Simulation summary

crystal  system  functional  remark  nuclear quadrupole coupling constant C_Q of ⁶⁷Zn [MHz]
amorphous InGaZnO4  Zn atom (bonded to 4 O; 3.80 Å from the defect) at an O vacancy holding one H (charge -1; as H on metal; the missing O was bonded to 1 In, 1 Ga and 1 Zn; nearest metals In at 1.6 Å, Ga at 1.7 Å, Zn at 2.5 Å, Zn at 2.7 Å and Ga at 3.7 Å)  HSE06 on r2SCAN geometries  such values missed their lab check; a learned potential made the glass; metals trap two of the electrons, and in HSE06 such forms are almost never as stable as charge +1  21.2
amorphous 1:1:4 indium-gallium-zinc oxide  Zn atom (bonded to 4 O; 3.92 Å from the defect) at an O vacancy holding two H (charge +2; as one H on metal and a hydroxyl; the missing O was bonded to 4 Zn; nearest metals Zn at 2.0 Å, Zn at 2.3 Å, Zn at 2.3 Å, Zn at 2.3 Å and Zn at 3.5 Å)  LAK on r2SCAN geometries  such values missed their lab check; a learned potential made the glass  -16.7